Calculated properties

I4/m Ti5Te4(110) on Pna21 MgGeN2(010) by r2SCAN+rVV10 (remark: this method failed a lab check: work of separation) => work of separation 1.08 J/m²
c-BN(110) on SrWO$_4$(112) by r2SCAN+rVV10 => work of separation 0.902 J/m², shortest distance across 1.48 Å, interface dipole 1.35 eV
orthorhombic Cs$_2$ZrO$_3$ (caesium zirconate) [Cmcm, orthorhombic] by HSE06 => calculated band gap 5.40 eV
Ta(110) on Cu$_2$SiS$_3$(010) by r2SCAN+rVV10 => shortest distance across 2.38 Å, interface dipole 0.292 eV
Os/AlGaAs$_2$(110) interface by r2SCAN with HSE06 band edges (remark: this method failed a lab check: a barrier's change between two contacts on one III–V crystal; this method failed a lab check: a barrier's change between two nitrides or other such compounds on Si or Ge) => electron barrier 0.668 eV, hole barrier 1.07 eV
TiGa$_3$(112) on Cu(100) by r2SCAN+rVV10 => work of separation 3.10 J/m², shortest distance across 2.50 Å, contact potential -0.268 eV
Fm-3m LiF(100) on P-3m1 MgAl2C2(0001) by r2SCAN+rVV10 with HSE06 band edges => valence offset (film less substrate) -6.70 eV, conduction offset (film less substrate) 2.62 eV
YPtSb(110) on CuGaS$_2$(101) by r2SCAN+rVV10 => work of separation 1.27 J/m², shortest distance across 2.47 Å, interface dipole -0.843 eV
interface of Ga0.8125Al0.1875N with Ga0.9375Al0.0625N, (0001) orientation, at the in-plane lattice constant of Ga0.8125Al0.1875N by HSE06 + SOC (remark: this method failed a lab check: barrier for holes) => hole barrier from the first layer into the second -0.0930 eV
TiCoSb(100) on IrAs$_3$(100), fit 2 by r2SCAN+rVV10 => work of separation 2.21 J/m², shortest distance across 2.37 Å, interface dipole -1.26 eV
ZnSe$_2$(100) on Ca$_2$PI(10-14) by r2SCAN+rVV10 => work of separation 0.909 J/m², shortest distance across 2.29 Å, interface dipole 1.25 eV
Fm-3m MgO(100) on P63/mmc BN(0001) by r2SCAN+rVV10 with HSE06 band edges => valence offset (film less substrate) 0.403 eV, conduction offset (film less substrate) 1.58 eV